DFT results

- Si₄O₅N₂ on (001)-oriented Si, O atom (bonded to 2 Si at 1.62 to 1.65 Å with an angle of 166°; 3.3 Å from the defect's centre; 0.6 Å into the amorphous Si4O5N2 from the interface) at a Si dangling bond (backed by three Si, a centre of the Pb family) with added F (charge 0; 0.9 Å into the Si from the interface) in a stack: r2SCAN ΔSCF on HSE06 geometries (remark: atoms' shifts narrowly missed their lab check; one small model of the interface) core-level shift (CLS) of O 1s from its mean binding energy inside the pristine (defect-free) amorphous Si₄O₅N₂ -0.85 eV
- surface reaction CH₃C(O)O* + O* ⟶ CH₂C(O)O* + OH* on the Rh(111) slab: harmonic transition-state theory on optB88-vdW//rev-vdW-DF2 (remark: the same calculation in rev-vdW-DF2 missed its lab check on barriers) log10 of the forward rate constant in s⁻¹ at 200 °C, per site at unit coverages -6.1, log10 of the forward rate constant in s⁻¹ at 300 °C, per site at unit coverages -3.0, log10 of the forward rate constant in s⁻¹ at 400 °C, per site at unit coverages -0.7, log₁₀(k_−1/s⁻¹), reverse step, per site with θ = 1 for each reacting adsorbate, T = 300 °C 3.9
- initially uncovered monoclinic-phase HfO₂ (1̄11) facet following adsorption of 0.8 HCl per square nanometre, 1.31 nm² surface cell: r2SCAN+rVV10 average Bader charge on added H atoms coordinated to 1 O 0.60 e, mean H-O bond length for added H bonded to 1 O 0.965 Å
- gas-phase reaction GaF3(AsH3) → GaF3 + AsH3: CCSD(T)//PBE0-D3(BJ) reaction enthalpy for bond cleavage at 298 K 68.6 kJ/mol
- N₂ adsorbed on the Cu(111) surface: rev-vdW-DF2 vibrational zero-point energy change accompanying adsorption 0.02 eV, Bader charge on the adsorbate (net) -0.02 e, ΔΦ upon adsorption (1 adsorbate per 0.9 nm²) -0.05 eV, highest harmonic vibrational frequency of the adsorbate 2346 cm⁻¹
- alpha-quartz silica, O self-interstitial, charge 0, C1 symmetry, local vibrational mode: the 2nd highest of 2, mainly a stretch of Si-O, in a phonon gap: r2SCAN meta-GGA (remark: may lie within the host's longitudinal optical band) fraction of the mode's kinetic energy localized on the defect's O atom 0.36, fraction of the mode's kinetic energy on a Si atom 1.65 Å from the defect's O atom 0.32, modal KE fraction (O neighbor, 1.48 Å from defect O) 0.10, kinetic energy fraction of the mode localized on a Si atom near the defect 0.06, tilt of the defect O atom's oscillation direction away from the c-axis 70 degrees
- reaction cyclo[C(CH3)CH2CH2CHCH]* → MeCpH* + H* on Sc/Si-terminated ScSi(010) (axes c < a < b), MeCpH: 1-methylcyclopentadiene: rev-vdW-DF2 (remark: not checked against measurements; the program warned about an electronic state) reaction energy with each species adsorbed separately 0.05 eV
- reaction MoCp2* → Mo(cyclo[CCHCHCHCH])(Cp)* + H* on Mo(110): rev-vdW-DF2 (remark: this method puts whole depositions too far uphill) reaction energy with each species adsorbed separately -0.60 eV
- bare monoclinic ZrO2(-111), Cl atom (bonded to 2 Zr of the surface) of reacted SiMe3Cl (split into C3H9Si (on O) and Cl (on Zr)), coverage 0.75 per nm²: r2SCAN ΔSCF on r2SCAN+rVV10 geometries (remark: its lab check passed, but had no case like this; other products may be lower) E_B(Cl 2p3/2) (adsorbate-free surface E_vac = 0, calibrated to one experimental line) 203.14 eV
- CH2N adsorbed on Ru(10-11): RPBE//rev-vdW-DF2 (remark: the same calculation in rev-vdW-DF2 missed its lab check) reaction energy to form it from the gases CH₄, NH₃ and H₂ 1.21 eV
- clean (0001) facet of Co, inhibitor layer of ethanol (bound by EtOH → C2H5O* + ½ H2), 1.47 nm² supercell: rev-vdW-DF2//r2SCAN+rVV10 (remark: r2SCAN+rVV10 missed its lab check on layers' densities and losses) incremental reaction energy per molecule from 0 to 0.7 molecules per nm² -0.83 eV, incremental reaction energy per molecule from 0.7 to 1.4 molecules per nm² -0.88 eV, incremental reaction energy per molecule from 1.4 to 2 molecules per nm² -0.69 eV, incremental reaction energy per molecule from 2 to 2.7 molecules per nm² -0.70 eV, incremental reaction energy per molecule from 2.7 to 3.4 molecules per nm² -0.73 eV, incremental reaction energy per molecule from 3.4 to 4.1 molecules per nm² -0.85 eV
- amorphous In-Ga-Zn oxide (In:Ga:Zn = 1:3:2), In atom (neighbours O at 2.04, 2.10, 2.14, 2.15 and 2.23 Å; nearest metal Ga at 3.01 Å; 4.62 Å from the defect) at an O vacancy (charge +1; the missing O was bonded to 1 In and 2 Ga; nearest metals Ga at 1.8 Å, Ga at 1.8 Å, In at 2.5 Å, Ga at 3.0 Å and Zn at 3.2 Å): LAK on r2SCAN geometries (remark: a learned potential made the glass; this form is never the stable one in HSE06) N_s↑ − N_s↓ in the atom's PAW sphere 0.001 electrons, spin-up minus spin-down p occupancy of the atom's PAW sphere 0.001 electrons, d contribution to the atomic spin moment inside the PAW sphere 0.001 electrons
- bare Ru(0001) vs. methylated amorphous SiO₂ standing in for SiOCH, σ(Si-CH₃) = 2.8 nm⁻², σ(OH) = 1.4 nm⁻², initial uptake of bis(ethylcyclopentadienyl)ruthenium after the inhibitor hexamethyldisilazane (100 Pa; a full layer wherever it stays), 10 Pa precursor partial pressure: transition-state theory on r2SCAN+rVV10 (no better than guessing on published processes) (remark: this method missed its lab check on sticking probabilities; first steps on ideal surfaces, not a film's selectivity; one patch of a glass that a learned potential made; the slab may have a lower form; this approach missed its lab check on selectivity; uptake on Ru(0001) is rough) log10 of the uptake rate ratio of Ru(0001) to SiOCH at 150 °C 24.9, log10 of the uptake rate ratio of Ru(0001) to SiOCH at 250 °C 19.0, log10 of the uptake rate ratio of Ru(0001) to SiOCH at 350 °C 15.1
- the aqueous cleavage of the Si-Si bond of SiH(SiH3)2-SiH3 (a cluster model of silicon) by F⁻ with NH4⁺, 3 further explicit waters, etchant at 1 mol/L, its parts already together, an alternative to the lowest path found, associative path: ωB97M-V/C-PCM//B3LYP-D4 (remark: this method missed its lab check; rough, as a constrained structure stands in for a saddle) overall free-energy barrier ΔG‡ (25 °C, largest climb from the reactants or any earlier minimum) 119.4 kJ/mol
- La1 Ru1 Si1 in P4/nmm, after r2SCAN structural relaxation: LAK mean Fermi velocity v_F 3.85 ×10⁵ m/s
- bilayer of α-In2Se3 (fourfold side down) on α-In2Se3 (fourfold side up) in AcBbA AbBcA stacking, stacking listed bottom to top, anions in uppercase: rev-vdW-DF2 (remark: not checked against measurements; a layer's own planes slip at some shifts, so it may keep its form only by symmetry; sensitive to the choice of valence shells) ΔE relative to AcBbA BcCaB stacking 93.11 meV per unit cell, vertical distance between the nearest atomic planes of adjacent layers 3.827 Å
- initially bare TiN(100), then modified (N replaced by O: 2.8 per nm²), recoil ejection of O from the surface, PKA: O with 5 O–Ti bonds to the surface, depth from topmost atom: 0.14 Å, direction: outward normal, cell: 0.71 nm², temperature: 0 K: r2SCAN+rVV10 on r2SCAN geometries (remark: not checked against measurements) unrelaxed binding energy of O (cost of removal as a neutral atom, all atoms fixed) 8.21 eV
- threefold-coordinated Si atom bonded to two Si and one O, close to the HfO₂/Si(001) interface, 0.5 Å into the Si from interface 1, the upper (001) face of Si against HfO2, Fermi level at the VBM of Si, against H2 molecules: HSE06 hybrid DFT (remark: one site in one model; not checked against measurements) defect formation energy with the hydrogen-passivated site as the starting structure, charge +1 1.04 eV, defect formation energy with the hydrogen-passivated site as the starting structure, charge 0 1.33 eV, defect formation energy with the hydrogen-passivated site as the starting structure, charge -1 2.36 eV
- (001) surface of CuCl₂, reaction Cu* + 2 Cl* + pyridine(g) → Cu vacancy + CuCl2(py)(g) (py = pyridine) at a top Cu atom (originally bonded to 4 Cl), 1.67 nm² surface cell: rev-vdW-DF2//r2SCAN+rVV10 (remark: not checked against measurements; a lower magnetic state may exist; its electronic state is in doubt) energy of the overall reaction per atom removed 1.57 eV
- amorphous InGaZnO4 of low density (5.53 g/cm³), O atom (neighbours Zn at 1.87 Å (which has 4 O), Zn at 1.99 Å (5 O), In at 2.02 Å (5 O); 3.66 Å from the defect) at an O vacancy holding one H (charge -1; as H on metal; the missing O was bonded to 1 Ga and 2 Zn; nearest metals Zn at 1.8 Å, Zn at 2.5 Å, Ga at 2.7 Å, Zn at 3.4 Å and Ga at 3.8 Å): HSE06 on r2SCAN geometries (remark: such values missed their lab check; a learned potential made the glass; metals trap two of the electrons, and in HSE06 such forms are almost never as stable as charge +1; the sign means little, as η is near 1) ¹⁷O C_Q -3.58 MHz, η_Q 0.91
- amorphous InGaO_x (In/Ga = 1/1), O atom (bonded to 1 In and 2 Ga; 3.15 Å from the defect) at interstitial H (charge +1; as a hydroxyl; nearest metals Ga at 2.4 Å, In at 2.7 Å, In at 2.8 Å, Ga at 3.1 Å and Ga at 3.3 Å): r2SCAN meta-GGA (remark: such values missed their lab check; a learned potential made the glass) ¹⁷O C_Q 5.55 MHz, η_Q 0.22
- gas-phase dissociative ionization e⁻ + TaCl4(StBu) → TaCl3(StBu)⁺ + Cl + 2 e⁻: B2GP-PLYP-D3(BJ)//ωB97X-D3(BJ) (remark: not checked against measurements) 0 K thermochemical threshold energy 10.12 eV
- β-gallium oxide, substitutional Te impurity at the O site, defect charge 0, O site with CN = 3, host d(O–Ga) = 1.84–1.94 Å: r2SCAN meta-GGA Ga Bader charge (one atom, 2.4 Å from the defect center) 1.68 e, mean Bader charge on 2 Ga atoms at 2.5 Å from the defect centre 1.77 e, mean Bader charge on 2 O atoms at 2.8 Å from the defect centre -1.30 e, mean Bader charge on 2 Ga atoms at 2.9 Å from the defect centre 1.89 e, mean Bader charge on 2 O atoms at 2.9 Å from the defect centre -1.31 e, O Bader charge (one atom, 3.0 Å from the defect center) -1.31 e
- β-Si₃N₄(101̄0) with mixed NH₂ (4.5 per nm²) and NH (4.5 per nm²) termination, reaction N-H* + HfCl4 → N-HfCl3* + HCl (first ligand exchange), 1.32 nm² surface cell: transition-state theory on ωB97M-V//r2SCAN+rVV10 (remark: r2SCAN+rVV10 missed its lab check on barriers; the products lie above the transition state) base-10 logarithm of the rate constant (s⁻¹) at 100 °C, with the adsorbed state as the initial state 4.4, base-10 logarithm of the rate constant (s⁻¹) at 200 °C, with the adsorbed state as the initial state 6.1, base-10 logarithm of the rate constant (s⁻¹) at 300 °C, with the adsorbed state as the initial state 7.2, base-10 logarithm of the rate constant (s⁻¹) at 400 °C, with the adsorbed state as the initial state 8.0
- perovskite SrTiO3, (111) film clamped to the lattice of SrNbO3, space group Cc, pseudocubic axes a ≤ b ≤ c, single domain at 0 K and fixed strain: DFT-LDA (remark: the same calculation in r2SCAN+rVV10 missed its lab check; the cell is polar, so this may be a frozen ferroelectric's response; omits the quantum motion that keeps real SrTiO3 non-polar) lowest principal static dielectric constant 72.4, intermediate principal value of the static permittivity tensor 92.7, largest principal zero-frequency dielectric constant 280
- magnesium aluminate spinel, substitutional As impurity at the Mg site: r2SCAN meta-GGA minimum As–O interatomic distance in charge state +3 1.71 Å, As dopant offset from the lattice site at q = +3 0.01 Å, minimum As–O interatomic distance in charge state -1 2.02 Å, As dopant offset from the lattice site at q = -1 0.57 Å
- surface reaction Ir(CH₂CHCH₂)₂* + O* ⟶ Ir(CH₂CHCH₂)* + CH₂CH(CH₂)O* on the Ir(211) slab: RPBE//rev-vdW-DF2 (remark: only an estimate, as no saddle converged) activation barrier from reactants adsorbed at infinite separation 2.45 eV
- the gas-phase dissociative electron attachment e⁻ + HNsBu2 → CH3CHNHCH(CH3)CH2CH3⁻ + C2H5, parent molecule: di-sec-butylamine: B2GP-PLYP-D3(BJ)//ωB97X-D3(BJ) (remark: not checked against measurements) 0 K thermochemical threshold energy 3.64 eV
- diamond cubic Si in Fd-3m, Ga on Si's site next to Zn on Si's site, charge 0, spin 1/2, about Cs symmetry, nucleus: Si with 3 Si at 2.32 to 2.36 Å and 1 Zn at 2.39 Å, with the most spin, mean of 2 alike: HSE06 hybrid DFT (remark: probably depends on the cell's size; the isotropic part lacks core polarization) eigenvalue of A(²⁹Si) closest to zero -21.6 MHz, intermediate-magnitude principal value of the ²⁹Si hyperfine tensor -22.5 MHz, largest-magnitude principal component of A(²⁹Si) -80.6 MHz
- pseudomorphic Ta/Mo(100): RPBE (remark: the same calculation in r2SCAN+rVV10 missed its lab check on wetting) energy cost per film atom of growing monolayer 1 from strain-free bulk metal (negative when wetting is favoured) -0.27 eV, energy cost per atom of growing monolayer 2 from strain-free bulk metal -0.13 eV, energy cost per atom of growing monolayer 3 from strain-free bulk metal -0.13 eV, first-monolayer wetting energy per unit area relative to the bulk metal (negative = wetting) -0.43 J/m2, first-layer binding energy per atom with respect to isolated gas-phase atoms (positive if bound) 7.74 eV, burial energy per atom of the first monolayer, below the substrate's top layer 0.06 eV
- bare Pt(111), reaction MoO2Cl2 → MoO2Cl* + Cl* (dissociative adsorption), 1.07 nm² cell: rev-vdW-DF2//r2SCAN+rVV10 (remark: not checked against measurements; its electronic state is in doubt) reaction energy with the separated reactants as the zero of energy, to the product -1.08 eV, energy change from the separated reactants to the product, at the best site located -1.35 eV
- amorphous GaZnO_x (Ga/Zn = 5/1), Zn atom (bonded to 4 O; 2.90 Å from the defect) at interstitial H (charge -1; as a hydroxyl; nearest metals Ga at 2.4 Å, Ga at 2.4 Å, Zn at 2.9 Å, Ga at 2.9 Å and Ga at 3.3 Å): HSE06 on r2SCAN geometries (remark: such values missed their lab check; a learned potential made the glass; metals trap two of the electrons, and in HSE06 such forms are almost never as stable as charge +1; the sign means little, as η is near 1) zinc-67 quadrupolar coupling C_Q 8.1 MHz